At the revPBE+D3(BJ) level, α-quartz SiO2 (P3121) (remark: doubtful: it includes the strain energy of another functional's geometry) shows a relative energy E_rel (reference: P41212 structure) of -25.49 meV per atom.